Computed values

AM05 run on W2Ta2Si7Ge (space group No. 107) finished: volume = 13.9 Å³ per atom
GGA-PBEsol run on MgSnAsP (space group No. 24) finished: energy of formation = -0.28 eV per atom
PET-OMAD-S (machine-learned potential) run on CaMgZnWO6 (space group No. 146) finished: elastic Debye temperature = 435.8 K
r²SCAN run on AuInSn2 intermetallic (space group No. 99) finished: volume = 23.9 Å³ per atom
r²SCAN run on titanium boride Ti2B (space group No. 160) finished: volume = 13.3 Å³ per atom
r²SCAN run on Ta2CB (space group No. 187) finished: resistivity at 300 K = 15.9 μΩ cm
GGA-PBEsol run on beryllium zinc telluride BeZn2Te3 (space group No. 156), external pressure of 1 GPa (remark: without LO-TO splitting) finished: top optical phonon = 477 cm⁻¹
GGA-PBEsol run on Zr2PdNiZn2In2 (space group P-4m2) finished: lowest optical phonon at the zone centre (negative if imaginary) = 47.81 cm⁻¹
DFT-LDA run on LaIn2SbTe6 (space group Pm) finished: volume = 35.0 Å³ per atom
PBEsol+U+D3(BJ)-ATM run on lithium mercury bromide Li2HgBr4 (space group No. 111) (remark: without LO-TO splitting) finished: top optical phonon = 367 cm⁻¹
DFT-LDA run on PbBrI (space group No. 166) (remark: without LO-TO splitting) finished: top optical phonon = 137 cm⁻¹
r²SCAN run on ZrSi3C4 (space group No. 115) (remark: without LO-TO splitting) finished: top optical phonon = 851 cm⁻¹